Calculated properties

crystal  space group  system  theory  remark  surface energy σ [J/m²]
Cd$_{3}$Hg$_{2}$Se$_{5}$(11$\bar{2}$0) surface  R3m  6.5 Å film  DFT-HSE06  -  0.28
Co$_{5}$Pt$_{6}$Cu(0 1 0) surface  Cmmm  11.4 Å film  PET-OMat-S (machine-learned potential)  -  2.23
CoCuIn$_{3}$(11$\bar{2}$0) surface  P3m1  6.6 Å film  DFT (LDA)  doubtful: it includes the strain energy of another functional's geometry  1.28
HfZrGa$_{2}$(1 1 0) surface  I4$_{1}$md  5.4 Å film  HISS  doubtful: it includes the strain energy of another functional's geometry  1.80